DFT results

Ga$_4$PN$_3$ (P$\bar{4}$3m) was studied in PET-OMat-S (machine-learned potential), where its formation energy referenced to the F$\bar{4}$3m phases of GaN and GaP equals 197.7 meV atom⁻¹.